DFT results

crystal & space group & theory & theoretical E_g (direct) [eV] \\
\hline
ordered Ge0.5Si2.5N4 & Pm & MS2 & 4.670 \\
ZnCaO2 & P3m1 & AM05 & 1.693 \\